Calculated properties

According to DFT (r2SCAN), tetragonal Ga2IrRuSr(100) surface (I-4m2, no. 119) (6.4 Å slab) has a mean nearest-neighbour (NN) spacing of 2.583 Å, a slab thickness between the outermost nuclei of 4.691 Å and a shortest interatomic contact of 2.390 Å.
At the hybrid DFT (HSE06) level, FePd3Pt (Cm) shows a theoretical energy gap of 0.00 eV.
According to optPBE-vdW, FeRhCoGa (F-43m) has a density of states N(E) averaged over approximately EF ± 0.2 eV of 0.741 states/eV per atom, an average electron speed at the Fermi level of 2.697 10⁵ m/s, a spin polarisation near the Fermi level of -42.65 % and a highest spin magnetic moment among all atomic sites of 2.942 Bohr magnetons.
According to DFT-PBEsol, hexagonal Mo2CrCN2(11-20) surface (P-6m2, no. 187) (8.5 Å slab) has a density of states N(E) averaged over approximately EF ± 0.2 eV of 0.496 states/eV per atom.